First-principles data

atomic H adsorbed on fluorinated hexagonal La2O3(0001), with 15.0 F per nm², coverage of 0.83 × 10¹⁴ cm⁻² by RPBE-D3//r2SCAN+rVV10 (remark: not checked against measurements; one of several forms of this termination; the surface is metastable, as it has a lower form) -> ΔE_ads (negative means binding) -0.86 eV, adsorption energy referenced to half a gas-phase H2 molecule 1.43 eV
amorphous 2:1:1 indium-gallium-zinc oxide, In atom (neighbours O at 2.06, 2.13, 2.14, 2.19 and 2.24 Å; nearest metal Zn at 2.99 Å; 4.34 Å from the defect) at an O vacancy holding two H (charge +1; as two H on metals; the missing O was bonded to 1 In, 1 Ga and 2 Zn; nearest metals In at 1.8 Å, Zn at 2.2 Å, Zn at 2.2 Å, Ga at 2.3 Å and Zn at 3.5 Å) by LAK on r2SCAN geometries (remark: a learned potential made the glass; the structure isn't a minimum in HSE06; this form is never the stable one in HSE06) -> l = 0 component of the spin population in the atom's PAW augmentation sphere -0.001 electrons, p spin population ρp inside the atom's PAW sphere -0.001 electrons, d-orbital spin population in the atom's PAW sphere 0.001 electrons
gas-phase dissociative electron attachment e⁻ + PtMe2 → PtMe + CH3⁻ by CCSD(T)//ωB97X-D3(BJ) (remark: not checked against measurements; includes a large, rough spin-orbit shift) -> 0 K thermochemical threshold energy 2.73 eV
NbN in P-6m2, Si replacing Nb (Si_Nb) by optB86b-vdW on r2SCAN geometries (remark: not checked against measurements) -> defect formation energy of dissolved Si, chemical potentials fixed by bulk Si and bulk Nb 4.07 eV
aqueous [MnO4]²⁻ ion, tetrahedral, doublet by ωB97M-V/SMD//B3LYP-D4 with no outer waters -> energy of the highest occupied molecular orbital -8.507 eV, lowest unoccupied molecular orbital (LUMO) energy (state may be diffuse) -0.791 eV, ΔE_solv (continuum model) -965.7 kJ mol⁻¹, electric dipole moment with respect to the center of mass 0.00 D
HfO2 in Pca2_1, P interstitial (P_i) by r2SCAN with HSE06 band edges (remark: a lower state may be missing; such peaks were too low in GaN) -> PL peak position for radiative hole capture by the -1 charge state 1.94 eV
amorphous 10:1:1 indium-gallium-zinc oxide, O atom (bonded to 3 In; 3.56 Å from the defect) at an O vacancy holding one H (charge +1; as H on metal; the missing O was bonded to 2 In and 1 Ga; nearest metals Ga at 2.0 Å, In at 2.4 Å, In at 2.7 Å, In at 3.1 Å and In at 3.3 Å) by HSE06 on r2SCAN geometries (remark: such values missed their lab check; a learned potential made the glass) -> ¹⁷O C_Q 4.87 MHz
the reaction CH3Cl* → CH3* + Cl* on Si-terminated PtSi(011) (axes b < a < c) by harmonic transition-state theory on r2SCAN+rVV10//rev-vdW-DF2 (remark: the same calculation in rev-vdW-DF2 missed its lab check on barriers) -> decadic logarithm of the forward rate coefficient in s⁻¹ at 200 °C 8.5, decadic logarithm of the forward rate coefficient in s⁻¹ at 300 °C 9.2, decadic logarithm of the forward rate coefficient in s⁻¹ at 400 °C 9.7, base-10 logarithm of the per-site reverse rate constant in s⁻¹ at 300 °C and unit coverages -16.1, log10 of the probability of reaction per surface impingement from the gas at 300 °C -2.0
H-covered Si(111) at 2.6 H atoms/nm², starting from the clean (2×2) reconstruction with adatoms and rest atoms, removal of one surface atom as SiH2(g), surface unit cell of 1.53 nm² by r2SCAN+rVV10 (remark: not checked against measurements; a rebuilt layer, which a real surface needn't reach; an upper bound) -> minimum removal energy over the sites sampled, any ligands coming from the surface 5.35 eV
gas-phase reaction WCl5(NHMe2) → WCl5 + HNMe2 by PBE0-D3(BJ) (remark: this method missed its lab check; spin-orbit coupling is treated only roughly) -> BDE at 298 K 123.5 kJ mol⁻¹, entropy of reaction at 298 K and 1 bar 170 J/(mol K)
gas-phase ion-pair formation e⁻ + SiEtF2 → SiEtF⁺ + F⁻ + e⁻ by CCSD(T)//ωB97X-D3(BJ) (remark: not checked against measurements) -> 0 K thermochemical threshold energy 10.45 eV
gaseous BMe2(NH3)⁻, singlet, in loosely held pieces, anion of: amminedimethylboron by ωB97X-D3(BJ) (remark: the ion is at best metastable) -> zero-point energy correction 2.932 eV
(Zn, Hf) co-doped layered hexagonal GaN with 4.17% Zn and 4.17% Hf on the cation sites, layers held flat, cell and ions relaxed to zero stress, single Ga44Zn2Hf2N48 SQS cell by HSE06 on r2SCAN+rVV10 geometries (remark: not checked against measurements) -> highest occupied level relative to that of the wurtzite phase, aligned at the anions 0.44 eV, CBM relative to wurtzite CBM (aligned at the anions) -0.03 eV
W in Im-3m, W-site Mg impurity at the edge dislocation (b = 1/2⟨111⟩), b = 1/2⟨111⟩, line direction ⟨112⟩, slip plane (110), defect spacing of 7.7 Å along the line by r2SCAN on PBEsol geometries (remark: this method missed its lab check) -> Eb to the dislocation, positive if attractive 1.01 eV
ligand-exchange pathway from InCl3 + AlI3 to InCl2I + AlClI2 in the gas phase by r2SCAN-D4//ωB97X-D3(BJ) (remark: not checked against measurements) -> H(products) − H(reactants) at 298 K -42.0 kJ mol⁻¹
bare TiN(100), surface Ti atom (bonded to 5 N, and to Cl of the adsorbate; 0.1 Å above the adsorbate-free surface's top heavy atom) beside reacted ClF3 (split into Cl (on Ti) and 3 × F (on Ti)), coverage 0.86 per nm² by r2SCAN+rVV10 (remark: other products may be lower) -> minimum bond distance r_min(Ti–N) 2.12 Å, max. Ti-N bond distance 2.23 Å, Ti(surface)-Cl(adsorbate) bond distance 2.29 Å
ZnGaInO4 in P2/m, P replacing O (P_O), cations ordered, O site, first shell of 2 Ga + 2 Zn with mean distance 2.03 Å, m_tot = 1 μB at q = 0 and 0 μB at q = -1, metastable (not lowest-energy) state at q = -1 by HISS (remark: one charge is never the lowest (negative U); such barriers missed their lab check, and real ones can be far lower) -> classical barrier to electron trapping by the defect in charge state 0, from configuration-coordinate curves 0.00 eV, Marcus barrier height for electron trapping at the defect with charge 0 0.01 eV, classical hole-capture energy barrier from the crossing of the configuration-coordinate curves, initial charge -1 1.34 eV, Marcus barrier height for hole trapping at the defect with charge -1 0.91 eV
4H-SiC (P63mc) doped with gallium to 1.3×10²¹ cm⁻³ (2.78% of the carbon sites), periodically repeated neutral dopants, h site coordinated by 4 Si, r2SCAN lattice constants of the pristine host, site symmetry 3m, no SOC by r²SCAN (remark: not checked against measurements; another form is close in energy, and other methods may prefer it; one dopant per cell can't show mixed charge states) -> host-band free-carrier count per dopant 0.00
α-In2Se3-type monolayer of Ga2Se3 at the transition state of uniform reversal with its dipole like the polar form's, the polar form is taken with its fourfold metal below and sixfold above, in an applied vertical field D/ε0, positive upward, atoms held fixed by LDA (remark: not checked against measurements) -> relative energy with respect to the polar structure at -2 V/nm 106.76 meV per 5-atom cell, relative energy with respect to the polar structure at -1 V/nm 99.80 meV per 5-atom cell, relative energy with respect to the polar structure at -0.4 V/nm 95.61 meV per 5-atom cell, relative energy with respect to the polar structure at 0 V/nm 92.82 meV per 5-atom cell, relative energy with respect to the polar structure at 0.4 V/nm 90.01 meV per 5-atom cell, relative energy with respect to the polar structure at 1 V/nm 85.81 meV per 5-atom cell
SiH4 adsorbed on fluorinated anatase TiO2(001), with 4.7 terminal F per nm², coverage 0.78 × 10¹⁴ cm⁻², molecular state by r2SCAN+rVV10 (remark: the real surface's reconstruction is left out) -> closest-contact distance between adsorbate H and surface Ti atoms not bonded to each other 3.08 Å, maximum adsorption-induced Si–H bond length change 0.008 Å
fluorine at the coincidence-lattice interface of copper (111) with the (0001) face of β-phase Si3N4, 1 solute per 0.50 nm², 9:1 surface unit cell match, twist angle 0°, Si3N4 strain -0.3% and -0.3% by r²SCAN (remark: not checked against measurements; an idealized interface, with no sites tried inside the Si3N4; the conductor would break within itself first; the fracture surfaces are metastable; includes a transfer of charge that parted faces wouldn't have) -> fracture-surface segregation energy of a solute from a substitutional site in bulk Cu to the Si3N4 fracture surface, negative if bound -3.73 eV
indium zinc oxide (amorphous, 5 In per 1 Zn), O atom (bonded to 3 In and 1 Zn at 1.92 to 2.23 Å), defect-free quenched configuration #2 by r²SCAN (remark: such values missed their lab check; a learned potential made the glass) -> ¹⁷O C_Q -1.71 MHz, EFG asymmetry parameter η 0.39
Si0.5Ge0.5(100)-(2×1):H (1 H per dimer atom), reaction Ge-H* + SiH3Me → Ge-SiH2Me* + H2 (SiH3Me = methylsilane), 1.22 nm² surface unit cell by r2SCAN+rVV10 (remark: one random arrangement of the alloy) -> d(Si–Ge) of the new bond in the product 2.38 Å
(111) face of germanium capped with hydrogen atoms, reaction Cl(g) + H* → HCl(g) (abstraction by a radical) at a surface Ge atom, surface cell area 1.25 nm² by r2SCAN+rVV10 (remark: not checked against measurements) -> ΔE_ads before reaction (negative if bound) -1.62 eV, energy of reaction between isolated reactants and isolated products -1.40 eV, product-complex energy relative to the separated reactants (products adsorbed, not yet desorbed) -1.66 eV, desorption energy of the gas-phase product 0.26 eV